First-principles data

| Compound | System | Theory | Remark | Initial-state contribution to the O 1s binding energy shift from the average over O atoms in the defect-free film [eV] | Initial-state ΔBE(O 1s) vs. the same atom without the defect [eV] |
|---|---|---|---|---|---|
| amorphous InGaZnO4 | O atom (bonded to 3 In and 1 Zn; 2.74 Å from the defect) at interstitial H (charge +1; as a hydroxyl; nearest metals Zn at 2.3 Å, Zn at 2.5 Å, In at 2.5 Å, In at 2.6 Å and In at 2.8 Å) | DFT-r2SCAN | not checked against measurements; a learned potential made the glass; without the cell's charged background, about 0.2 eV higher per unit of positive charge; with the core hole its sign may differ | -0.40 | 0.09 |